| Compound | Symmetry | System | Method | Remark | μ_e in the photodiode [cm² V⁻¹ s⁻¹] |
|---|---|---|---|---|---|
| Ag2InGaO4 | C2/m | wavelength: 355, thickness: 2000, diameter: 80, bias: 5, gap: HSE06, bands: semilocal, hole mobility: 12 | AMSET (on r²SCAN's bands) | with an input set by hand | 246.3 |